Compound & Space group & System & Method & Result & experimental value \\
\hline
boron nitride & #187 & isolated sheet, 3-layer stack & HSE06@PBE & EA 0.87 eV & BN (cubic, F-43m): electron affinity -0.3 eV \\
cadmoselite (cadmium(II) selenide) & - & (10$\bar{1}$0) surface plane, 11.2 Å thick film & r2SCAN & theoretical min. direct gap 1.593 eV & bulk CdSe (P63mc): band gap 1.74 eV (300 K) \\
MoWN2 & P-6m2 & (11-20) surface, 7.1 Å film & r2SCAN & surface energy per unit area 2.04 J/m2 & - \\
Al$_{8}$P$_{3}$As$_{5}$ & #8 & selenium atom occupying an arsenic lattice site (SeAs) (site 3 of 5), site fraction 1/10 & PBE & a 26.09 Å; lattice constant b 3.996 Å; cell length c 6.928 Å; mean dopant–neighbour distance over the 4 closest atoms 2.557 Å; lattice volume change on a per-atom basis -0.292 % & - \\
ZrTiC$_{2}$ & #59 & (010) surface plane, 6.8 Å thick film & MACE-MPA-0 (machine-learned potential) & surface energy per unit area 2.09 J/m2 & - \\
orthorhombic palladium monosilicide & - & (010) surface plane, 6.9 Å thick film & PBE & work function φ 4.52 eV & - \\
MnP-type iridium monosilicide & #62 & (001) surface plane, 6.3 Å thick film & PBEsol & surface energy per unit area 2.42 J/m2 & - \\
AlB2-type titanium diboride & - & tungsten atom occupying a titanium lattice site (WTi), site fraction 1/8 & PW91 & average DOS within approximately ±0.4 eV of the Fermi level 0.211 states/eV per atom & - \\